Relaxed structures from a DFT study of Ge on C's site at the 90° Shockley partial in C (Fd-3m)

They can include metastable forms and reference structures, such as a clean host or a free molecule. Learned potentials proposed many of the starting structures, and made any amorphous part.

The defect in the dipole's cell (C575Ge, charge -1, net moment 1 μB), relaxed in r2SCAN:
576
Lattice="12.3639 -12.4029 0.0097 13.8274 12.4029 -0.0127 0 0 10.0687" pbc="T T T"
C 12.922 -10.568 0.017
C 14.334 -10.039 0.018
C 9.915 -8.512 0.009
C 14.274 -8.497 0.013
C 11.363 -7.989 0.011
C 15.696 -7.969 0.01
C 6.923 -6.453 0.005
C 11.339 -6.437 0.01
C 15.679 -6.448 0.009
C 12.795 -5.927 0.011
C 12.813 -4.383 0.012
C 17.122 -4.443 0.007
C 18.561 -3.978 0.014
C 14.274 -3.882 0.012
C 5.4 -3.846 0.003
C 9.896 -3.839 0.007
C 18.562 -2.5 0.01
C 22.799 -2.393 0.002
C 9.959 -2.286 0.011
C 14.339 -2.339 0.015
C 15.797 -1.852 0.015
C 2.356 -1.814 0.016
C 11.475 -1.789 0.012
C 15.923 -0.297 0.015
C 24.056 -0.275 -0.002
C 2.194 -0.247 0.034
C 11.628 -0.244 0.023
C 17.39 0.145 0.049
C 22.567 0.217 0.002
C 0.706 0.265 0.019
C 4.98 0.316 0.048
C 13.112 0.258 0.014
C 17.679 1.715 0.015
C 13.256 1.804 0.012
C 22.361 1.79 0.001
C 4.833 1.89 0.008
C 8.999 1.929 0.019
C 14.749 2.309 0.012
C 23.806 2.338 -0.001
C 10.432 2.377 0.009
C 10.487 3.902 0.004
C 14.821 3.856 0.008
C 11.934 4.396 0.004
C 16.307 4.36 0.007
C 20.767 4.37 -0.006
C 7.635 5.946 -0.007
C 11.953 5.929 0.001
C 16.32 5.92 0.003
C 9.074 6.444 0.003
C 13.399 6.442 0.001
C 17.79 6.445 0
C 9.061 7.961 0.003
C 13.378 7.985 -0.002
C 17.766 8.01 -0.003
C 10.486 8.48 -0.004
C 14.817 8.507 -0.002
C 14.751 10.054 -0.001
C 11.835 10.556 -0.007
C 8.776 0.447 0.176
C 7.274 0.458 0.845
C 6.947 1.943 1.14
C 7.662 -3.81 1.234
C 7.673 -2.231 1.205
C 21.918 -0.369 1.249
C 8.328 2.475 1.249
C 5.48 4.454 1.231
C 10.75 -10.579 1.269
C 12.175 -10.049 1.273
C 12.108 -8.503 1.271
C 16.423 -8.474 1.263
C 9.163 -7.994 1.268
C 13.541 -7.984 1.271
C 9.139 -6.432 1.265
C 13.52 -6.445 1.27
C 17.837 -6.446 1.255
C 19.282 -5.961 1.263
C 6.181 -5.933 1.267
C 10.606 -5.916 1.269
C 14.961 -5.937 1.269
C 19.276 -4.463 1.269
C 10.619 -4.36 1.27
C 14.976 -4.409 1.271
C 6.169 -4.344 1.258
C 12.099 -3.86 1.272
C 16.418 -3.923 1.27
C 20.69 -3.924 1.272
C 16.468 -2.401 1.275
C 20.66 -2.382 1.275
C 3.127 -2.321 1.275
C 12.166 -2.314 1.276
C 17.897 -1.936 1.279
C 22.071 -1.886 1.26
C 4.587 -1.761 1.283
C 13.65 -1.813 1.276
C 9.263 -1.738 1.253
C 17.95 -0.426 1.286
C 13.779 -0.265 1.28
C 4.435 -0.2 1.344
C 9.516 -0.189 1.315
Ge 19.89 0.076 1.313
C 15.256 0.232 1.277
C 2.891 0.292 1.305
C 10.972 0.282 1.289
C 24.74 0.254 1.254
C 11.103 1.831 1.273
C 15.441 1.778 1.272
C 2.712 1.854 1.27
C 20.048 1.9 1.271
C 12.568 2.329 1.271
C 16.983 2.269 1.271
C 21.571 2.315 1.259
C 4.1 2.401 1.261
C 17.036 3.831 1.266
C 12.638 3.871 1.265
C 21.531 3.87 1.257
C 8.347 3.96 1.256
C 18.534 4.339 1.264
C 9.785 4.428 1.259
C 14.106 4.378 1.264
C 9.796 5.941 1.258
C 14.126 5.925 1.26
C 18.535 5.925 1.259
C 11.233 6.445 1.257
C 15.586 6.44 1.26
C 11.215 7.974 1.254
C 15.564 7.995 1.257
C 12.641 8.498 1.254
C 17.019 8.528 1.257
C 12.58 10.041 1.25
C 13.996 10.57 1.254
C 13.853 12.141 1.254
C 7.371 -0.158 2.319
C 6.206 2.468 2.436
C 12.927 -10.567 2.532
C 14.337 -10.036 2.535
C 9.917 -8.512 2.527
C 14.276 -8.496 2.53
C 11.365 -7.988 2.529
C 15.699 -7.973 2.527
C 6.923 -6.453 2.527
C 11.341 -6.437 2.528
C 15.682 -6.45 2.526
C 8.396 -5.913 2.521
C 12.796 -5.926 2.529
C 17.118 -5.948 2.521
C 12.814 -4.383 2.531
C 17.125 -4.442 2.528
C 8.396 -4.334 2.513
C 18.564 -3.974 2.529
C 14.275 -3.881 2.531
C 5.432 -3.816 2.523
C 9.891 -3.832 2.529
C 18.567 -2.494 2.547
C 22.808 -2.397 2.513
C 9.942 -2.275 2.535
C 14.341 -2.339 2.534
C 5.388 -2.219 2.515
C 15.8 -1.851 2.535
C 2.349 -1.816 2.528
C 11.467 -1.786 2.54
C 7.02 -1.697 2.452
C 15.925 -0.296 2.54
C 24.07 -0.276 2.507
C 2.189 -0.246 2.539
C 17.393 0.148 2.516
C 22.576 0.216 2.481
C 0.713 0.266 2.523
C 13.107 0.259 2.547
C 17.68 1.716 2.532
C 13.256 1.805 2.533
C 22.366 1.791 2.508
C 4.809 1.94 2.527
C 8.967 1.878 2.518
C 14.749 2.31 2.529
C 23.811 2.338 2.513
C 10.418 2.354 2.526
C 19.271 3.829 2.549
C 10.479 3.891 2.519
C 14.821 3.857 2.524
C 6.202 3.963 2.472
C 11.931 4.389 2.52
C 16.309 4.362 2.522
C 20.769 4.37 2.522
C 7.633 4.453 2.507
C 11.952 5.925 2.516
C 16.323 5.924 2.518
C 7.636 5.952 2.514
C 9.075 6.447 2.512
C 13.398 6.439 2.516
C 17.797 6.451 2.517
C 9.065 7.963 2.515
C 13.378 7.982 2.513
C 17.777 8.027 2.513
C 10.49 8.478 2.51
C 14.816 8.505 2.514
C 14.75 10.052 2.512
C 11.843 10.554 2.504
C 11.617 -0.242 2.557
C 8.823 0.318 2.557
C 19.3 2.253 2.553
C 19.942 -1.948 2.658
C 5.029 0.444 2.699
C 19.614 -0.504 3.109
C 6.521 0.453 3.378
C 18.139 -0.467 3.668
C 21.98 -0.317 3.739
C 6.85 1.931 3.672
C 10.754 -10.582 3.786
C 12.177 -10.05 3.79
C 12.109 -8.503 3.789
C 16.423 -8.468 3.79
C 9.165 -8 3.787
C 13.544 -7.983 3.789
C 9.139 -6.436 3.782
C 13.522 -6.443 3.788
C 17.841 -6.445 3.775
C 19.283 -5.955 3.784
C 6.18 -5.932 3.784
C 10.607 -5.918 3.786
C 14.965 -5.933 3.787
C 19.288 -4.455 3.791
C 10.62 -4.362 3.787
C 14.982 -4.404 3.789
C 6.169 -4.346 3.779
C 20.727 -3.969 3.799
C 12.102 -3.86 3.789
C 16.426 -3.914 3.788
C 7.657 -3.81 3.771
C 20.72 -2.474 3.824
C 16.475 -2.392 3.795
C 3.117 -2.33 3.781
C 12.171 -2.315 3.793
C 7.665 -2.227 3.754
C 17.904 -1.95 3.786
C 22.096 -1.897 3.767
C 4.556 -1.762 3.779
C 13.658 -1.811 3.794
C 9.223 -1.739 3.813
C 13.795 -0.264 3.801
C 4.287 -0.192 3.842
C 15.277 0.235 3.794
C 24.761 0.25 3.765
C 2.842 0.286 3.808
C 10.924 0.289 3.826
C 20.155 1.731 3.839
C 11.095 1.832 3.793
C 15.447 1.782 3.787
C 2.708 1.858 3.788
C 12.568 2.327 3.788
C 16.978 2.277 3.778
C 21.603 2.302 3.788
C 4.1 2.417 3.788
C 8.292 2.393 3.759
C 17.034 3.837 3.78
C 8.33 3.922 3.765
C 12.638 3.871 3.782
C 21.535 3.86 3.779
C 9.776 4.408 3.772
C 14.107 4.376 3.781
C 18.529 4.358 3.786
C 5.484 4.451 3.753
C 9.793 5.928 3.771
C 14.126 5.923 3.777
C 18.531 5.933 3.779
C 11.234 6.434 3.771
C 15.586 6.438 3.776
C 11.22 7.961 3.766
C 15.562 7.991 3.773
C 12.646 8.492 3.768
C 17.014 8.524 3.772
C 12.589 10.036 3.764
C 14.004 10.568 3.769
C 13.87 12.141 3.768
C 9.37 -0.193 3.863
C 20.535 0.163 3.99
C 6.428 -0.178 4.832
C 9.916 -8.519 5.046
C 14.278 -8.494 5.049
C 11.365 -7.989 5.048
C 15.701 -7.963 5.045
C 6.921 -6.457 5.044
C 11.34 -6.437 5.046
C 15.687 -6.438 5.044
C 8.395 -5.921 5.038
C 12.798 -5.925 5.047
C 17.128 -5.934 5.038
C 12.817 -4.38 5.048
C 17.144 -4.416 5.044
C 8.4 -4.345 5.029
C 14.282 -3.875 5.048
C 5.399 -3.845 5.037
C 9.896 -3.84 5.043
C 22.832 -2.424 5.022
C 5.34 -2.291 5.029
C 9.959 -2.286 5.047
C 11.476 -1.789 5.049
C 15.821 -1.839 5.048
C 6.795 -1.723 4.964
C 15.993 -0.293 5.028
C 24.101 -0.286 5.018
C 17.531 0.182 4.998
C 22.659 0.187 4.986
C 17.702 1.732 5.016
C 13.261 1.804 5.049
C 22.384 1.764 5.037
C 4.833 1.89 5.043
C 19.272 2.239 5.041
C 14.756 2.308 5.047
C 23.817 2.332 5.039
C 6.207 2.448 4.968
C 10.432 2.377 5.043
C 19.271 3.822 5.036
C 10.488 3.901 5.037
C 14.823 3.855 5.042
C 6.198 3.952 5.001
C 7.631 4.44 5.022
C 11.935 4.395 5.038
C 16.309 4.358 5.04
C 20.762 4.358 5.034
C 7.638 5.941 5.027
C 11.955 5.927 5.034
C 16.321 5.919 5.037
C 9.083 6.425 5.032
C 13.401 6.44 5.034
C 17.789 6.447 5.035
C 9.08 7.926 5.035
C 13.381 7.982 5.031
C 17.765 8.012 5.032
C 10.504 8.457 5.021
C 14.819 8.505 5.032
C 14.754 10.052 5.032
C 11.859 10.542 5.02
C 12.928 -10.567 5.053
C 14.338 -10.037 5.054
C 18.592 -3.934 5.05
C 18.631 -2.408 5.059
C 14.351 -2.331 5.051
C 20.086 -1.953 5.106
C 2.358 -1.814 5.051
C 2.197 -0.246 5.071
C 11.631 -0.244 5.062
C 0.715 0.265 5.055
C 4.979 0.316 5.082
C 13.122 0.259 5.055
C 8.999 1.929 5.054
C 8.776 0.447 5.211
C 20.437 -0.458 5.349
C 7.273 0.457 5.879
C 21.92 -0.454 6.128
C 7.672 -2.231 6.239
C 6.947 1.942 6.174
C 10.757 -10.584 6.304
C 12.179 -10.05 6.308
C 12.11 -8.503 6.306
C 16.425 -8.473 6.297
C 9.152 -8.022 6.302
C 13.545 -7.982 6.306
C 9.13 -6.445 6.299
C 13.525 -6.44 6.304
C 17.84 -6.444 6.289
C 19.282 -5.962 6.296
C 6.18 -5.933 6.301
C 10.603 -5.923 6.304
C 14.97 -5.926 6.303
C 19.29 -4.463 6.303
C 10.617 -4.363 6.304
C 14.991 -4.392 6.304
C 6.169 -4.344 6.293
C 20.73 -3.997 6.31
C 12.101 -3.86 6.307
C 16.443 -3.895 6.302
C 7.661 -3.81 6.269
C 20.736 -2.522 6.32
C 16.506 -2.356 6.305
C 3.126 -2.32 6.31
C 12.17 -2.313 6.31
C 22.125 -1.954 6.278
C 17.961 -1.878 6.308
C 4.587 -1.76 6.318
C 13.662 -1.809 6.31
C 9.262 -1.738 6.287
C 13.811 -0.266 6.313
C 18.128 -0.324 6.294
C 9.516 -0.189 6.35
C 15.328 0.237 6.309
C 19.586 0.158 6.344
C 24.748 0.246 6.288
C 2.891 0.292 6.342
C 10.973 0.283 6.324
C 19.918 1.705 6.318
C 11.104 1.832 6.307
C 15.465 1.778 6.305
C 2.713 1.854 6.305
C 21.549 2.218 6.291
C 12.571 2.329 6.306
C 16.995 2.265 6.304
C 4.101 2.401 6.295
C 8.328 2.473 6.284
C 17.04 3.829 6.3
C 21.5 3.823 6.289
C 12.64 3.871 6.3
C 8.348 3.957 6.29
C 18.534 4.345 6.298
C 9.787 4.422 6.294
C 14.107 4.377 6.299
C 5.481 4.455 6.265
C 9.802 5.929 6.293
C 14.126 5.924 6.295
C 18.534 5.929 6.293
C 11.237 6.439 6.293
C 15.587 6.439 6.294
C 11.224 7.965 6.289
C 15.564 7.994 6.293
C 12.647 8.492 6.289
C 17.018 8.529 6.292
C 12.589 10.034 6.285
C 14.001 10.567 6.29
C 13.857 12.139 6.293
C 4.435 -0.2 6.38
C 7.37 -0.158 7.353
C 8.395 -4.335 7.546
C 5.388 -2.219 7.55
C 7.019 -1.696 7.487
C 20.07 -0.496 7.511
C 24.044 -0.288 7.526
C 22.536 0.196 7.5
C 22.356 1.763 7.53
C 23.806 2.326 7.541
C 6.206 2.467 7.47
C 6.202 3.961 7.506
C 7.632 4.449 7.54
C 20.761 4.356 7.549
C 7.638 5.946 7.548
C 17.796 6.454 7.55
C 17.776 8.029 7.547
C 14.749 10.051 7.549
C 11.847 10.548 7.542
C 12.926 -10.568 7.568
C 14.337 -10.036 7.57
C 9.911 -8.523 7.558
C 14.277 -8.495 7.564
C 11.362 -7.993 7.561
C 15.7 -7.971 7.56
C 6.921 -6.458 7.556
C 11.339 -6.44 7.561
C 15.685 -6.445 7.559
C 8.393 -5.918 7.553
C 12.797 -5.926 7.562
C 17.123 -5.941 7.552
C 12.817 -4.381 7.563
C 17.136 -4.427 7.558
C 18.575 -3.951 7.558
C 14.282 -3.875 7.563
C 5.431 -3.815 7.557
C 9.89 -3.833 7.562
C 18.602 -2.444 7.563
C 22.821 -2.405 7.555
C 9.942 -2.276 7.568
C 14.353 -2.331 7.564
C 20.032 -1.971 7.552
C 2.348 -1.816 7.565
C 11.469 -1.785 7.572
C 15.823 -1.839 7.567
C 15.997 -0.293 7.588
C 2.187 -0.246 7.576
C 11.622 -0.243 7.586
C 17.531 0.183 7.613
C 0.708 0.265 7.562
C 8.823 0.318 7.59
C 13.119 0.259 7.574
C 17.7 1.732 7.595
C 13.262 1.804 7.564
C 4.809 1.939 7.561
C 8.967 1.878 7.553
C 19.266 2.246 7.578
C 14.757 2.308 7.563
C 10.418 2.354 7.561
C 19.269 3.824 7.563
C 10.48 3.891 7.556
C 14.824 3.856 7.558
C 11.932 4.389 7.557
C 16.31 4.359 7.557
C 11.952 5.925 7.554
C 16.323 5.923 7.553
C 9.083 6.427 7.553
C 13.399 6.439 7.553
C 9.079 7.926 7.555
C 13.378 7.982 7.55
C 10.497 8.467 7.552
C 14.816 8.504 7.55
C 5.029 0.444 7.734
C 6.52 0.453 8.412
C 20.482 0.167 8.699
C 6.85 1.931 8.706
C 10.741 -10.584 8.819
C 12.171 -10.053 8.823
C 12.106 -8.506 8.822
C 16.421 -8.469 8.823
C 9.162 -8.002 8.816
C 13.541 -7.985 8.822
C 9.138 -6.437 8.813
C 13.52 -6.445 8.821
C 17.839 -6.448 8.806
C 19.281 -5.958 8.812
C 6.179 -5.933 8.815
C 10.606 -5.919 8.818
C 14.963 -5.935 8.819
C 19.282 -4.461 8.817
C 10.62 -4.363 8.819
C 14.98 -4.406 8.82
C 6.169 -4.347 8.811
C 20.72 -3.973 8.813
C 12.102 -3.86 8.821
C 16.423 -3.918 8.819
C 7.657 -3.811 8.804
C 20.702 -2.48 8.802
C 16.471 -2.394 8.823
C 3.117 -2.33 8.816
C 12.172 -2.315 8.824
C 7.665 -2.228 8.787
C 17.897 -1.959 8.84
C 22.075 -1.889 8.811
C 4.555 -1.762 8.814
C 13.659 -1.811 8.822
C 9.224 -1.739 8.846
C 13.797 -0.264 8.823
C 21.934 -0.316 8.802
C 15.281 0.235 8.825
C 2.841 0.286 8.843
C 24.722 0.251 8.803
C 20.135 1.733 8.79
C 11.095 1.832 8.826
C 15.448 1.781 8.825
C 2.707 1.857 8.822
C 12.568 2.327 8.821
C 16.977 2.275 8.832
C 21.59 2.3 8.799
C 4.1 2.416 8.822
C 8.292 2.393 8.794
C 17.033 3.837 8.82
C 8.33 3.922 8.8
C 12.638 3.871 8.816
C 21.53 3.858 8.804
C 5.483 4.449 8.785
C 9.776 4.408 8.812
C 14.107 4.376 8.816
C 18.528 4.36 8.811
C 9.792 5.928 8.813
C 14.126 5.923 8.812
C 18.531 5.933 8.807
C 11.232 6.437 8.812
C 15.586 6.438 8.811
C 11.216 7.967 8.81
C 15.562 7.991 8.808
C 12.642 8.496 8.808
C 17.014 8.524 8.807
C 12.581 10.041 8.806
C 13.998 10.57 8.808
C 13.852 12.139 8.805
C 4.286 -0.193 8.876
C 9.37 -0.193 8.895
C 10.924 0.289 8.857
C 18.132 -0.475 8.973
C 19.603 -0.513 9.607
C 6.428 -0.178 9.867
C 19.939 -1.956 9.984
C 6.795 -1.723 9.998
C 6.207 2.448 10.003
C 6.197 3.953 10.035
C 8.397 -5.917 10.07
C 17.116 -5.948 10.07
C 8.401 -4.343 10.062
C 5.341 -2.291 10.063
C 19.294 2.254 10.062
C 19.269 3.83 10.051
C 7.631 4.443 10.056
